Simulation summary

compound  space group  case  functional  remark  result
C14 Fe2Hf (10-10) surface  P63/mmc, No. 194  4.2-Å-thick slab  r2SCAN+rVV10  -  density of states within about 0.2 eV of the Fermi level 0.913 states/eV per atom; spin polarisation near the Fermi level -28.69 %; largest spin moment on one atom 2.939 μB
rhodium palladium arsenide RhPdAs  P-62m, No. 189  (10-10) face, 22.3-Å-thick slab  r2SCAN  -  density of states within about 0.2 eV of the Fermi level 0.310 states/eV per atom
cobalt nickel silicide CoNiSi  Pnma, No. 62  (110) face, 8.8-Å-thick slab  PBEsol  -  density of states within about 0.2 eV of the Fermi level 0.907 states/eV per atom; spin polarisation near the Fermi level -12.73 %; largest spin moment on one atom 1.190 μB
Zr3RhCo2Ga3 intermetallic  -  slab cut parallel to the (10-10) plane, thickness ≈ 12 Å, indices referred to the ordered cell, Fe substituted for the outermost Co  r2SCAN  -  density of states within about 0.2 eV of the Fermi level 0.753 states/eV per atom
TaMo intermetallic  P4/nmm, No. 129  (100) face, 9.6-Å-thick slab  r2SCAN  doubtful  density of states within about 0.2 eV of the Fermi level 0.902 states/eV per atom
Hf2CuGa intermetallic  Fm-3m, No. 225  (110) face, 6.9-Å-thick slab  PBEsol  -  density of states within about 0.2 eV of the Fermi level 1.032 states/eV per atom
Sc5Ru4Au intermetallic  P4/mmm, No. 123  (110) face, 9.1-Å-thick slab  r2SCAN+SOC  -  density of states within about 0.2 eV of the Fermi level 0.768 states/eV per atom
RuIrCu intermetallic  P4/nmm, No. 129  (110) face, 7.6-Å-thick slab  PBEsol  -  density of states within about 0.2 eV of the Fermi level 0.976 states/eV per atom
FePd2Ni6 intermetallic  C2/m, No. 12  (010) face, 3.6-Å-thick slab  PBEsol  -  density of states within about 0.2 eV of the Fermi level 1.496 states/eV per atom; spin polarisation near the Fermi level -74.10 %; largest spin moment on one atom 3.097 μB
RhPt3 intermetallic  R-3m, No. 166  (10-10) face, 7.9-Å-thick slab  r2SCAN  -  density of states within about 0.2 eV of the Fermi level 1.582 states/eV per atom
Sc3Zn2Ga intermetallic  P4/mmm, No. 123  -  PBEsol  -  density of states within about 0.2 eV of the Fermi level 0.816 states/eV per atom; shear modulus (Hill average) 47.20 GPa; Young's modulus (Hill average) 119.5 GPa; elastic constant C11 115.0 GPa; elastic constant C12 67.67 GPa; elastic constant C13 71.30 GPa
scandium titanium silicide ScTiSi  P4/nmm, No. 129  (001) face, 21.5-Å-thick slab  r2SCAN  -  density of states within about 0.2 eV of the Fermi level 0.751 states/eV per atom
Pd6AuZn2 intermetallic  -  slab cut parallel to the (010) plane, thickness ≈ 11 Å, indexed as {001} in the underlying tetragonal cell  PBEsol  doubtful  density of states within about 0.2 eV of the Fermi level 0.614 states/eV per atom
Pt2NiSi4  R-3m  (11-20) surface, 9.4 Å film  r2SCAN+rVV10  -  density of states within about 0.2 eV of the Fermi level 0.399 states/eV per atom
TiCu2Ga intermetallic  Fm-3m, No. 225  -  mBEEF  -  density of states within about 0.2 eV of the Fermi level 0.389 states/eV per atom; mean Fermi velocity 5.414 10⁵ m/s
TiVZn4 intermetallic  P4/mmm, No. 123  -  LDA  -  density of states within about 0.2 eV of the Fermi level 0.575 states/eV per atom